Computed values

| formula | system | method | remark | result |
|---|---|---|---|---|
| a-In–Ga–Zn–O with cation ratio In:Ga:Zn = 2:1:2 | O atom (bonded to 2 In and 2 Zn; 2.70 Å from the defect) at an O vacancy holding one H (charge +1; as H on metal; the missing O was bonded to 3 In; nearest metals In at 2.1 Å, In at 2.1 Å, In at 2.6 Å, In at 3.3 Å and Zn at 3.5 Å) | LAK on r2SCAN geometries | such values missed their lab check; a learned potential made the glass | quadrupole coupling C_Q of ¹⁷O 1.54 MHz |
| low-density a-InGaZnO$_{4}$ model with ρ = 4.75 g·cm⁻³ | O atom (bonded to 2 In and 1 Zn; 3.97 Å from the defect) at an O vacancy (charge 0; the missing O was bonded to 1 In, 1 Ga and 2 Zn; nearest metals Zn at 2.1 Å, Ga at 2.2 Å, In at 2.3 Å, Zn at 2.4 Å and Zn at 3.0 Å) | HSE06 on r2SCAN geometries | such values missed their lab check; a learned potential made the glass | quadrupole coupling C_Q of ¹⁷O -5.70 MHz |
| a-In–Ga–Zn–O with cation ratio In:Ga:Zn = 4:1:1 | O atom (bonded to 2 In and 1 Ga; 2.72 Å from the defect) at interstitial H (charge -1; as H on metal; nearest metals In at 1.8 Å, In at 1.9 Å, Zn at 3.1 Å, In at 3.3 Å and Ga at 3.3 Å) | LAK on r2SCAN geometries | such values missed their lab check; a learned potential made the glass; usually not the lowest form at this charge | quadrupole coupling C_Q of ¹⁷O 3.38 MHz |
| amorphous Ga-Zn oxide (Ga:Zn = 2:1) | O atom (bonded to 1 Ga and 2 Zn at 1.90 to 1.95 Å), defect-free, quenched sample 2 | LAK on r2SCAN geometries | such values missed their lab check; a learned potential made the glass | quadrupole coupling C_Q of ¹⁷O 3.85 MHz |
| non-crystalline In-Ga oxide of metal composition In:Ga = 1:2 | O atom (bonded to 2 In and 2 Ga; 2.78 Å from the defect) at an O vacancy (charge +2; the missing O was bonded to 2 In and 2 Ga; nearest metals In at 2.1 Å, Ga at 2.4 Å, Ga at 2.5 Å, In at 2.5 Å and Ga at 3.6 Å) | LAK on r2SCAN geometries | such values missed their lab check; a learned potential made the glass | quadrupole coupling C_Q of ¹⁷O 3.72 MHz |
| amorphous In-Zn oxide (In:Zn = 2:1) | O atom (bonded to 3 In; 2.91 Å from the defect) at an O vacancy (charge 0; the missing O was bonded to 3 In; nearest metals In at 1.7 Å, In at 1.8 Å, In at 2.8 Å, In at 3.3 Å and In at 3.7 Å) | HSE06 on r2SCAN geometries | such values missed their lab check; a learned potential made the glass | quadrupole coupling C_Q of ¹⁷O 2.86 MHz |
| a-In–Ga–Zn–O with cation ratio In:Ga:Zn = 1:1:2 | O atom (bonded to 1 In, 1 Ga and 1 Zn; 3.29 Å from the defect) at an O vacancy (charge 0; the missing O was bonded to 1 In, 1 Ga and 2 Zn; nearest metals In at 1.5 Å, Zn at 2.2 Å, Zn at 2.3 Å, Ga at 2.7 Å and Zn at 3.5 Å) | HSE06 on r2SCAN geometries | such values missed their lab check; a learned potential made the glass; the sign means little, as η is near 1 | quadrupole coupling C_Q of ¹⁷O -3.10 MHz |
| a-In–Ga–Zn–O with cation ratio In:Ga:Zn = 3:1:1 | O atom (bonded to 3 In at 2.06 to 2.17 Å), melt-quench model no. 1, without defects | r2SCAN with semicore states | such values missed their lab check; a learned potential made the glass | quadrupole coupling C_Q of ¹⁷O 6.23 MHz |
| amorphous In-Ga oxide (In:Ga = 1:1) | O atom (bonded to 3 In and 1 Ga at 1.83 to 2.58 Å), defect-free, quenched sample 3 | HSE06 on r2SCAN geometries | such values missed their lab check; a learned potential made the glass | quadrupole coupling C_Q of ¹⁷O -3.34 MHz |
| non-crystalline In-Zn oxide of metal composition In:Zn = 1:2 | O atom (bonded to 2 In and 1 Zn at 1.89 to 2.11 Å), melt-quench model no. 1, without defects | HSE06 on r2SCAN geometries | such values missed their lab check; a learned potential made the glass | quadrupole coupling C_Q of ¹⁷O 5.10 MHz |
| a-In–Ga–Zn–O with cation ratio In:Ga:Zn = 2:3:1 | O atom (bonded to 2 In, 1 Ga and 1 Zn at 1.85 to 2.20 Å), melt-quench model no. 1, without defects | r²SCAN | such values missed their lab check; a learned potential made the glass | quadrupole coupling C_Q of ¹⁷O -2.92 MHz; field-gradient asymmetry η 0.18 |
| amorphous In$_{2}$O$_{3}$ | O atom (bonded to 3 In; 3.71 Å from the defect) at interstitial H (charge +1; as a hydroxyl; nearest metals In at 2.7 Å, In at 2.7 Å, In at 2.7 Å, In at 2.8 Å and In at 2.9 Å) | LAK on r2SCAN geometries | such values missed their lab check; a learned potential made the glass | quadrupole coupling C_Q of ¹⁷O 4.28 MHz |
| amorphous Ga$_{2}$O$_{3}$ | O atom (bonded to 3 Ga; to 4 Ga without the defect; 3.76 Å from the defect) at an O vacancy (charge 0; the missing O was bonded to 3 Ga; nearest metals Ga at 1.7 Å, Ga at 1.9 Å, Ga at 3.1 Å, Ga at 3.2 Å and Ga at 3.7 Å) | LAK on r2SCAN geometries | such values missed their lab check; a learned potential made the glass; includes a lasting rearrangement of the glass | quadrupole coupling C_Q of ¹⁷O 3.54 MHz |
| a-In–Ga–Zn–O with cation ratio In:Ga:Zn = 4:2:3 | O atom (bonded to 4 Zn at 1.91 to 1.97 Å), melt-quench model no. 2, without defects | LAK on r2SCAN geometries | such values missed their lab check; a learned potential made the glass | quadrupole coupling C_Q of ¹⁷O -1.72 MHz |
| a-In–Ga–Zn–O with cation ratio In:Ga:Zn = 10:1:1 | O atom (bonded to 3 In; 3.57 Å from the defect) at interstitial H (charge -1; as a hydroxyl; nearest metals In at 2.4 Å, In at 2.5 Å, In at 2.6 Å, In at 2.9 Å and In at 3.1 Å) | r²SCAN | such values missed their lab check; a learned potential made the glass; it may ionize in a larger cell; metals trap two of the electrons, and in HSE06 such forms are almost never as stable as charge +1 | quadrupole coupling C_Q of ¹⁷O 5.13 MHz; field-gradient asymmetry η 0.26 |
| non-crystalline In-Ga oxide of metal composition In:Ga = 3:1 | O atom (bonded to 4 In; 3.06 Å from the defect) at interstitial H (charge -1; as a hydroxyl; nearest metals In at 2.6 Å, In at 2.6 Å, In at 2.6 Å, In at 2.8 Å and In at 3.1 Å) | HSE06 on r2SCAN geometries | such values missed their lab check; a learned potential made the glass; it may ionize in a larger cell; metals trap two of the electrons, and in HSE06 such forms are almost never as stable as charge +1; includes a lasting rearrangement of the glass | quadrupole coupling C_Q of ¹⁷O -2.00 MHz |
| a-In–Ga–Zn–O with cation ratio In:Ga:Zn = 3:1:2 | O atom (bonded to 3 In and 1 Zn; 2.90 Å from the defect) at an O vacancy holding one H (charge -1; as H on metal; the missing O was bonded to 2 In and 2 Zn; nearest metals In at 1.3 Å, In at 1.7 Å, In at 2.8 Å, Zn at 3.8 Å and Ga at 3.8 Å) | HSE06 on r2SCAN geometries | such values missed their lab check; a learned potential made the glass; metals trap two of the electrons, and in HSE06 such forms are almost never as stable as charge +1; the sign means little, as η is near 1 | quadrupole coupling C_Q of ¹⁷O 3.44 MHz |
| amorphous In-Ga-Zn oxide (In:Ga:Zn = 1:3:2) | O atom (bonded to 2 Ga and 2 Zn; 2.86 Å from the defect) at an O vacancy (charge 0; the missing O was bonded to 3 Ga; nearest metals Ga at 1.4 Å, Ga at 1.6 Å, Ga at 3.3 Å, Zn at 3.3 Å and Zn at 3.3 Å) | HSE06 on r2SCAN geometries | such values missed their lab check; a learned potential made the glass | quadrupole coupling C_Q of ¹⁷O 3.05 MHz |
| a-In–Ga–Zn–O with cation ratio In:Ga:Zn = 2:1:1 | O atom (bonded to 3 In; 3.97 Å from the defect) at an O vacancy holding one H (charge -1; as H on metal; the missing O was bonded to 1 In, 1 Ga and 2 Zn; nearest metals In at 1.8 Å, Zn at 2.0 Å, Zn at 2.3 Å, Ga at 2.7 Å and Ga at 3.5 Å) | r²SCAN | such values missed their lab check; a learned potential made the glass; it may ionize in a larger cell; metals trap two of the electrons, and in HSE06 such forms are almost never as stable as charge +1 | quadrupole coupling C_Q of ¹⁷O 4.90 MHz; field-gradient asymmetry η 0.49 |
| a-In–Ga–Zn–O with cation ratio In:Ga:Zn = 1:2:1 | O atom (bonded to 1 In and 2 Ga; to 2 In and 1 Ga without the defect; 1.48 Å from the defect) at an O vacancy (charge +2; the missing O was bonded to 1 In and 2 Ga; nearest metals Ga at 2.0 Å, In at 2.4 Å, Ga at 2.6 Å, Zn at 2.6 Å and In at 3.2 Å) | HSE06 on r2SCAN geometries | such values missed their lab check; a learned potential made the glass; includes a lasting rearrangement of the glass | quadrupole coupling C_Q of ¹⁷O 5.58 MHz |
| a-In–Ga–Zn–O with cation ratio In:Ga:Zn = 1:3:6 | O atom (bonded to 1 In and 2 Zn; 3.65 Å from the defect) at an O vacancy (charge +2; the missing O was bonded to 2 In, 1 Ga and 1 Zn; nearest metals In at 2.0 Å, Zn at 2.2 Å, Ga at 2.3 Å, In at 2.7 Å and Zn at 3.3 Å) | LAK on r2SCAN geometries | such values missed their lab check; a learned potential made the glass; includes a lasting rearrangement of the glass | quadrupole coupling C_Q of ¹⁷O 4.19 MHz |
| non-crystalline Ga-Zn oxide of metal composition Ga:Zn = 5:1 | O atom (bonded to 3 Ga at 1.82 to 2.22 Å), melt-quench model no. 1, without defects | HSE06 on r2SCAN geometries | such values missed their lab check; a learned potential made the glass | quadrupole coupling C_Q of ¹⁷O 5.45 MHz |
| non-crystalline Ga-Zn oxide of metal composition Ga:Zn = 1:5 | O atom (bonded to 4 Zn; 3.74 Å from the defect) at an O vacancy (charge +2; the missing O was bonded to 4 Zn; nearest metals Zn at 2.4 Å, Zn at 2.5 Å, Zn at 2.5 Å, Zn at 2.7 Å and Zn at 3.6 Å) | r²SCAN | such values missed their lab check; a learned potential made the glass | quadrupole coupling C_Q of ¹⁷O 2.80 MHz; field-gradient asymmetry η 0.67 |
| amorphous In-Ga-Zn oxide (In:Ga:Zn = 1:1:4) | O atom (bonded to 1 In and 2 Zn; 3.57 Å from the defect) at interstitial H (charge -1; as H on metal; nearest metals Ga at 1.6 Å, Zn at 2.6 Å, Zn at 2.9 Å, Zn at 3.0 Å and Zn at 3.0 Å) | HSE06 on r2SCAN geometries | such values missed their lab check; a learned potential made the glass; usually not the lowest form at this charge | quadrupole coupling C_Q of ¹⁷O -3.47 MHz |